DFT results

- α-quartz SiO2(0001) with 9.7 geminal silanols per nm², etch step (*O)2SiF2 + HF(g) → (*O)SiF3 + *OH (HF breaking the Si-O back bond), 1.44 nm² cell: transition-state theory on RPBE//r2SCAN+rVV10 (remark: r2SCAN+rVV10 missed its lab check on barriers; a higher saddle may lie on the way) log10 of the rate per vacant site in s⁻¹ for barrier crossing from the gas phase, 1 Torr and 25 °C -18.9, log10 of the rate per vacant site in s⁻¹ for barrier crossing from the gas phase, 1 Torr and 250 °C -9.8, log10 of the rate per vacant site in s⁻¹ for barrier crossing from the gas phase, 1 Torr and 600 °C -4.9, base-10 logarithm of the forward rate constant in s⁻¹ at 25 °C, with the adsorbed state as the initial state -14.2, base-10 logarithm of the forward rate constant in s⁻¹ at 250 °C, with the adsorbed state as the initial state -2.9, base-10 logarithm of the forward rate constant in s⁻¹ at 600 °C, with the adsorbed state as the initial state 3.1
- Si(110) with H termination away from the reaction site, reaction PH3(g) → PH2* + H* (dissociative adsorption) at two bonded surface atoms (bare Si and bare Si), 1.25 nm² cell: transition-state theory on RPBE//r2SCAN+rVV10 (remark: r2SCAN+rVV10 missed its lab check on barriers) log₁₀ of the rate of crossing the barrier from the gas, per free site, in s⁻¹, at p = 1 Torr and T = 400 °C 1.2, log₁₀ of the rate of crossing the barrier from the gas, per free site, in s⁻¹, at p = 1 Torr and T = 600 °C 1.4, log₁₀ of the rate of crossing the barrier from the gas, per free site, in s⁻¹, at p = 1 Torr and T = 800 °C 1.6, log₁₀ of the rate of crossing the barrier from the gas, per free site, in s⁻¹, at p = 1 Torr and T = 1000 °C 1.8, base-10 logarithm of the rate constant (s⁻¹) at 400 °C, with the adsorbed state as the initial state 9.3, base-10 logarithm of the rate constant (s⁻¹) at 600 °C, with the adsorbed state as the initial state 10.1